Calculated properties

At the HSE06 level, a Re substitutional on Ta (ReTa) in tantalum pentoxide (space group Cmmm, no. 65) (1 in 8) (remark: doubtful: the moment doesn't fit the electron count, so bands are partly filled on this k-mesh) shows a calculated largest spacing between adjacent energy levels near the Fermi level of 1.003 eV, a calculated energy separation between the highest filled and lowest empty states of 0.000 eV, a net spin magnetic moment per cell of 1.5 μ_B and a largest atomic spin magnetic moment of 0.793 μ_B. When undoped Ta2O5 (orthorhombic) is measured, the band gap is 4.1 eV.
At the SevenNet-l3i5 (machine-learned potential) level, the (10-11) surface of CoAs2O6 (space group P-31m) (6.1 Å film) (remark: not the ground state) shows a surface energy γ of 0.70 J m-2.
At the r2SCAN level, a neutral Ga-on-Sn antisite defect (GaSn) in CuGaSnSe$_4$ (space group I$\bar{4}$, no. 82) (35-atom cell) shows a mean radial shift ⟨Δr⟩ of the defect's first neighbours (negative if inward) of -0.133 Å and a maximum host-atom displacement of 0.134 Å.
According to r2SCAN, Tl2HgSe2 (space group Pbam) has an average volume per atom of 31.4 Å3/atom.
At the PBEsol level, Al$_3$GaP$_3$Sb (space group Amm2, no. 38) shows a B$_0$ of 76 GPa.
According to HSE06, a (11$\bar{2}$0)-oriented InAlNSb surface (space group P3m1, no. 156) (5.8 Å film) (remark: doubtful: this k-mesh is coarse for a metal) has a conduction band minimum below the vacuum level of 4.60 eV.
At the SevenNet-l3i5 (machine-learned potential) level, calcium peroxide (space group Pa$\bar{3}$, no. 205) shows a heat of formation of -1.94 eV/atom. As measured, CaO2 (I4/mmm) has a formation enthalpy of -659.4 kJ/mol (298 K).
At the LDA level, a neutral Bi-on-In antisite defect (BiIn) in RbInBiH (space group R3m, no. 160) (32-atom cell) shows a calculated energy separation between the highest filled and lowest empty states of 0.000 eV.